Cu₂CaSi₂N [Fmmm] | r²SCAN | volume: 14.7 Å³/atom
FeRh3Al2 [P4/mmm] | DFT-LDA (remark: doubtful: it includes the strain energy of another functional's geometry) | formation energy: -0.70 eV/atom
MoNb₅ [Cmmm] | r²SCAN (remark: without LO-TO splitting) | highest zone-center phonon: 234 cm-1
palmierite-type strontium orthovanadate, biaxially strained by -3.6% in the (0001) plane, cell otherwise fixed | GGA-PBEsol | lowest optical phonon at the zone centre (negative if imaginary): -33.66 cm⁻¹ | mean electronic relative permittivity: 4.094 | long-wavelength refractive index (mean over directions): 2.023 | birefringence (extraordinary less ordinary index): 0.007
Cd₃SSeTe [P3m1] | GGA-PBEsol | bulk modulus: 49 GPa
MgGeAsP [I2₁2₁2₁] | r²SCAN | electron effective mass: 0.40 m_e
Al₄CuAg [P4/mmm], at the lattice parameters of AgCuGa₄ | WC | theoretical band gap: 0.00 eV
Zn₂BeGe₃As₆ [C2] | GGA-PBEsol | lowest optical phonon at the zone centre (negative if imaginary): 70.48 cm⁻¹
Pt₄Ti₂HfP₄ [I4̄2m] | BEEF-vdW | hole mass (harmonic mean over directions): 0.506 m_e
InScLuF₇ [Amm2] | HSE | theoretical band gap: 5.02 eV
Cs4BeBi2 [R-3m] | r²SCAN0 | theoretical band gap: 1.96 eV
Sn₂Se₃Te [P6̄m2] | HSE | theoretical band gap: 0.00 eV
Hg₇S₆Se [R3m], at the lattice parameters of Cd₇S₆Se | HSEsol+SOC | theoretical band gap: 0.00 eV
AgCu2Sn2 [P-6m2] | HSE | theoretical band gap: 0.00 eV
Ga₂MgSc₃ [P4/mmm], at the lattice parameters of Sc₃ZnGa₂ | r²SCAN (remark: without LO-TO splitting) | highest zone-center phonon: 301 cm-1
Al₄Ni₅Hf [P4/mmm] | r²SCAN+rVV10 | formation energy: -0.60 eV/atom
magnesium germanium arsenide [I4̄2d], at a pressure of 1.5 GPa | MACE-MPA-0 (machine-learned potential) (remark: without LO-TO splitting) | highest zone-center phonon: 296 cm-1
AlCo₂Si [Fm3̄m] | r²SCAN | density of states within about 0.2 eV of the Fermi level: 0.253 states/eV per atom | mean Fermi velocity: 7.146 10⁵ m/s | spin polarisation near the Fermi level: 54.99 % | largest spin moment on one atom: 0.735 μB
RhInTe₂ [R3̄m] | r²SCAN | elastic constant C13: 27.65 GPa | elastic constant C33: 58.79 GPa | elastic constant C44: 2.33 GPa | Drude plasma energy (mean over directions): 3.926 eV | Drude plasma energy (in the basal plane): 4.725 eV | Drude plasma energy (along c): 1.261 eV
Ge₃Sc₂SeTe₅ [R3m] | r²SCAN+rVV10 | theoretical band gap: 0.00 eV
Pd₂Ca₃ [Immm] | HSE | formation energy: -0.64 eV/atom
Zn₂PdNiAs₂ [P4̄m2] | HSEsol | theoretical band gap: 0.00 eV
Al₄N₃P [P3m1] | r²SCAN | density of states within about 0.2 eV of the Fermi level: 0.036 states/eV per atom
NiPtRu₂ [Cmmm], +1.6% biaxial strain parallel to (100) | AM05 | density of states within about 0.2 eV of the Fermi level: 1.515 states/eV per atom | mean Fermi velocity: 3.457 10⁵ m/s | energy relative to the unstrained cell: 9.673 meV/atom | mean in-plane stress, positive in tension: 7.409 GPa